Calculated properties

| Crystal | System | Functional | Remark | Result |
|---|---|---|---|---|
| (3-aminopropyl)triethoxysilane adsorbed on Si(100)-(2×1), with one Cl on each dimer atom | non-dissociative adsorption, θ = 0.42 nm⁻² | r²SCAN+rVV10 | not checked against measurements | adsorption energy, negative when adsorption is favourable -0.93 eV |
| CF on a β-Si₃N₄(0001) substrate with NH₂ and NH areal densities of 6.0 and 6.0 nm⁻², respectively | non-dissociative adsorption, θ = 0.67 nm⁻² | RPBE-D3//r²SCAN+rVV10 | not checked against measurements; at best metastable, as a reacted form is lower in r2SCAN+rVV10 | adsorption energy, negative when adsorption is favourable -1.06 eV |
| N,N'-diisopropylacetamidine adsorbed on α-cristobalite SiO2(101) with 4.9 single silanols per nm² | coverage 0.61 per nm², intact | ωB97M-V//r²SCAN+rVV10 | the same calculation in r2SCAN+rVV10 missed its lab check | adsorption energy, negative when adsorption is favourable -1.19 eV |
| atomic F on B-precovered Mo(110) (23.2 B/nm²) | 1.12 nm² of surface per periodic cell | RPBE//rev-vdW-DF2 | the same calculation in rev-vdW-DF2 missed its lab check on clean surfaces | surface binding energy of the adsorbate, Eb (negative if bound) -4.57 eV; ΔΔE_ads vs. clean surface (positive = weaker binding) 0.04 eV |
| Al2Cl6 adsorbed on hydroxylated α-Al2O3(0001), with 15.3 bridging OH per nm² | coverage 0.73 per nm², intact | HSE06-D3//r²SCAN+rVV10 | not checked against measurements; partly dissociated, with a bond stretched by over 18% | adsorption energy, negative when adsorption is favourable -3.56 eV |
| Hf(NMe2)4 adsorbed on amorphous HfO2 with 6.7 OH per nm² | non-dissociative adsorption, θ = 0.84 nm⁻² | r²SCAN+rVV10 | not checked against measurements; one small patch, and a learned potential made the glass; at best metastable, as a reacted form is lower in r2SCAN+rVV10; a bond of the surface opens | adsorption energy, negative when adsorption is favourable -2.19 eV |
| H₂ adsorbed on (111)-oriented rhodium after prior adsorption of 1.3 C₅H₅ groups per nm² | 1.57 nm² of surface per periodic cell | rev-vdW-DF2 | this method missed its lab check on clean surfaces; it may split as it lands | surface binding energy of the adsorbate, Eb (negative if bound) -0.40 eV |
| CF₂ on chlorinated rutile TiO₂(110) (2.6 terminal Cl and 2.6 bridging Cl per nm²) | non-dissociative adsorption, θ = 0.87 nm⁻² | HSE06-D3//r²SCAN+rVV10 | not checked against measurements; the program warned about an electronic state; the gap nearly closes, so it's sensitive to the cell and method; depends on the slab's thickness; a bond of the surface opens | adsorption energy, negative when adsorption is favourable -1.07 eV |
| CH₃OH on Ru(0001) in the presence of preadsorbed EtCp (1.9 ligands/nm²) | 1.59 nm² of surface per periodic cell | optB88-vdW//rev-vdW-DF2 | the same calculation in rev-vdW-DF2 missed its lab check on clean surfaces | surface binding energy of the adsorbate, Eb (negative if bound) -0.64 eV |
| Hf(NEt2)4 adsorbed on bare TiN(100) | non-dissociative adsorption, θ = 0.56 nm⁻² | rev-vdW-DF2 | the same calculation in r2SCAN+rVV10 missed its lab check | adsorption energy, negative when adsorption is favourable -1.25 eV |